Task: estimate the r2SCAN+rVV10 shifted to the HSE06 gap result for Rb₂OsBr₅Cl in I4mm.
Answer: ordinary-ray index of refraction at a wavelength of 589 nm 2.15 and refractive index for 589 nm light polarised parallel to the c-axis 2.32

Q: What does r2SCAN+rVV10 shifted to the HSE06 gap give for K₂Ca₂USe₆ in C2/m?
A: The principal refractive index at 589 nm (axis nearly normal to the ab plane) is 2.37, the index of refraction at 7° to the a-axis for a wavelength of 589 nm is 2.61 and the n (E ∥ b, λ = 589 nm) is 2.66.

Task: estimate the r2SCAN+rVV10 shifted to the HSE06 gap result for ZnInGaTe₂S₂ in P1.
Answer: index of refraction at 7° to the a-axis for a wavelength of 589 nm 2.88, refractive index at 589 nm in a direction 44° from the b axis 2.95 and refractive index at 26° from [001] at a wavelength of 589 nm 3.15

Q: What does r2SCAN+U shifted to the HSE06 gap give for α-NaVO(PO₄)?
A: The RI at 589 nm (almost normal to the bc plane) is 1.80, the n (E ∥ b, λ = 589 nm) is 1.83 and the refractive index at 4° from [001] at a wavelength of 589 nm is 2.09.

Task: estimate the r2SCAN+U shifted to the HSE06 gap result for LiCr₃O₈ in C2/m.
Answer: refractive index for 589 nm light polarised parallel to the c-axis 2.35, RI at 589 nm (almost normal to the bc plane) 2.40 and refractive index at 589 nm in a direction 8° from the b axis 2.44

Task: estimate the r2SCAN shifted to the HSE06 gap with spin–orbit coupling result for K3Ca2PaTe6 in C2/m.
Answer: refractive index n for 589 nm light polarised normal to (001) 2.51, n (E ∥ b, λ = 589 nm) 2.72 and na(589 nm) 2.72

Q: What does r2SCAN shifted to the HSE06 gap give for Y₈Cu₇MgO₂₀ in P1?
A: The index of refraction at 7° to the a-axis for a wavelength of 589 nm is 1.93, the refractive index for 589 nm light polarised parallel to the c-axis is 2.01 and the refractive index n for 589 nm light polarised nearly perpendicular to (010) is 2.03.

Q: What does r2SCAN shifted to the HSE06 gap give for CaPdF₄ in I4/mcm?
A: The ordinary-ray index of refraction at a wavelength of 589 nm is 1.62 and the refractive index for 589 nm light polarised parallel to the c-axis is 1.69.

Q: What does r2SCAN+rVV10 shifted to the HSE06 gap give for C₁₃H₁₈N₂O in P2₁?
A: The n (E ∥ b, λ = 589 nm) is 1.64, the na(589 nm) is 1.68 and the refractive index n for 589 nm light polarised normal to (001) is 1.76.

Q: What does r2SCAN+rVV10 shifted to the HSE06 gap give for IrH2F6 in P21/c?
A: The n (E ∥ b, λ = 589 nm) is 1.65, the refractive index at 55° from [001] at a wavelength of 589 nm is 1.66 and the index of refraction at 31° to the a-axis for a wavelength of 589 nm is 1.92.

Task: estimate the r2SCAN+rVV10 shifted to the HSE06 gap result for C₁₆H₂₈N₂O₅ in P1.
Answer: refractive index at 589 nm in a direction 32° from the b axis 1.59, index of refraction at 41° to the a-axis for a wavelength of 589 nm 1.60 and refractive index at 34° from [001] at a wavelength of 589 nm 1.68

Task: estimate the r2SCAN+U shifted to the HSE06 gap result for Fe(SeO₃)₂ in P2₁/c.
Answer: refractive index at 21° from [001] at a wavelength of 589 nm 1.71, n (E ∥ b, λ = 589 nm) 2.24 and index of refraction at 13° to the a-axis for a wavelength of 589 nm 2.84

Q: What does r2SCAN+rVV10 shifted to the HSE06 gap give for RbAgCdS2 in Cmme?
A: The na(589 nm) is 2.33, the n (E ∥ b, λ = 589 nm) is 2.34 and the refractive index for 589 nm light polarised parallel to the c-axis is 2.30.

Task: estimate the r2SCAN shifted to the HSE06 gap result for RbBi₃O₄Br₂ in Amm2.
Answer: na(589 nm) 2.30, n (E ∥ b, λ = 589 nm) 2.31 and refractive index for 589 nm light polarised parallel to the c-axis 2.14

Task: estimate the r2SCAN shifted to the HSE06 gap result for CdRu₂O₆ in P3̄1m.
Answer: ordinary-ray index of refraction at a wavelength of 589 nm 3.65 and refractive index for 589 nm light polarised parallel to the c-axis 2.99

Task: estimate the r2SCAN+rVV10 shifted to the HSE06 gap result for InTeBr in P21/c.
Answer: RI at 589 nm (almost normal to the bc plane) 2.58, refractive index at 3° from [001] at a wavelength of 589 nm 2.75 and n (E ∥ b, λ = 589 nm) 2.78

Task: estimate the r2SCAN+rVV10 shifted to the HSE06 gap result for CuP₄Se₃I in Cmce.
Answer: na(589 nm) 2.83, n (E ∥ b, λ = 589 nm) 3.25 and refractive index for 589 nm light polarised parallel to the c-axis 2.82

Task: estimate the r2SCAN+rVV10 shifted to the HSE06 gap result for PtSe₂Br₆ in P1̄.
Answer: index of refraction at 45° to the a-axis for a wavelength of 589 nm 2.27, refractive index at 12° from [001] at a wavelength of 589 nm 2.74 and refractive index at 589 nm in a direction 32° from the b axis 3.03

Q: What does r2SCAN+rVV10 shifted to the HSE06 gap give for Cs2AgCl3 in Pnma?
A: The na(589 nm) is 1.71, the n (E ∥ b, λ = 589 nm) is 1.73 and the refractive index for 589 nm light polarised parallel to the c-axis is 1.71.

Task: estimate the r2SCAN+rVV10 shifted to the HSE06 gap result for Rb₂KAuO₂ in Pnnm.
Answer: na(589 nm) 1.95, n (E ∥ b, λ = 589 nm) 1.94 and refractive index for 589 nm light polarised parallel to the c-axis 1.87

Q: What does r2SCAN shifted to the HSE06 gap give for Tl₂MgMnO₆ in R3?
A: The ordinary-ray index of refraction at a wavelength of 589 nm is 2.71 and the refractive index for 589 nm light polarised parallel to the c-axis is 2.52.

Q: What does r2SCAN+U shifted to the HSE06 gap give for BaVOF₄ in Pca2₁?
A: The na(589 nm) is 1.79, the n (E ∥ b, λ = 589 nm) is 1.68 and the refractive index for 589 nm light polarised parallel to the c-axis is 1.92.

Q: What does r2SCAN shifted to the HSE06 gap give for SrBiCuS₃ in P2₁/m?
A: The index of refraction at 26° to the a-axis for a wavelength of 589 nm is 2.86, the n (E ∥ b, λ = 589 nm) is 2.97 and the refractive index at 39° from [001] at a wavelength of 589 nm is 3.08.

Task: estimate the r2SCAN+rVV10 shifted to the HSE06 gap result for C₁₈H₁₁N₃O₂ in P1.
Answer: refractive index at 589 nm in a direction 37° from the b axis 1.76, refractive index at 29° from [001] at a wavelength of 589 nm 2.39 and index of refraction at 43° to the a-axis for a wavelength of 589 nm 4.43

Task: estimate the r2SCAN+rVV10 shifted to the HSE06 gap result for C₁₈H₂₀Cd₂N₁₀O₁₂ in P1̄.
Answer: refractive index at 39° from [001] at a wavelength of 589 nm 1.57, refractive index at 589 nm in a direction 38° from the b axis 1.83 and refractive index at 52° from [001] at a wavelength of 589 nm 1.86

Task: estimate the r2SCAN shifted to the HSE06 gap result for Sr₈RhSi₂O₁₄ in C2.
Answer: refractive index at 15° from [001] at a wavelength of 589 nm 1.86, index of refraction at 35° to the a-axis for a wavelength of 589 nm 1.94 and n (E ∥ b, λ = 589 nm) 1.99

Task: estimate the r2SCAN shifted to the HSE06 gap result for RuSbO₄ in P2₁/c.
Answer: index of refraction at 6° to the a-axis for a wavelength of 589 nm 2.99, n (E ∥ b, λ = 589 nm) 3.10 and principal refractive index at 589 nm (axis nearly normal to the ab plane) 3.28

Task: estimate the r2SCAN+U shifted to the HSE06 gap result for MgNiPdO₄ in Imma.
Answer: na(589 nm) 2.42, n (E ∥ b, λ = 589 nm) 2.58 and refractive index for 589 nm light polarised parallel to the c-axis 2.64

Task: estimate the r2SCAN+U shifted to the HSE06 gap result for MgNiAs₂O₇ in P2₁/c.
Answer: refractive index at 51° from [001] at a wavelength of 589 nm 1.75, index of refraction at 27° to the a-axis for a wavelength of 589 nm 1.80 and n (E ∥ b, λ = 589 nm) 1.81

Q: What does r2SCAN shifted to the HSE06 gap give for BaAlNpO₆ in P312?
A: The ordinary-ray index of refraction at a wavelength of 589 nm is 2.14 and the refractive index for 589 nm light polarised parallel to the c-axis is 1.99.

Q: What does r2SCAN+U shifted to the HSE06 gap give for CoAlTeO₆ in C2/c?
A: The n (E ∥ b, λ = 589 nm) is 2.41, the index of refraction at 19° to the a-axis for a wavelength of 589 nm is 2.42 and the refractive index at 19° from [001] at a wavelength of 589 nm is 2.57.

Q: What does r2SCAN+rVV10 shifted to the HSE06 gap give for TeSO5 in P-1?
A: The refractive index n for 589 nm light polarised nearly perpendicular to (010) is 1.87, the index of refraction at 27° to the a-axis for a wavelength of 589 nm is 1.90 and the refractive index at 45° from [001] at a wavelength of 589 nm is 2.00.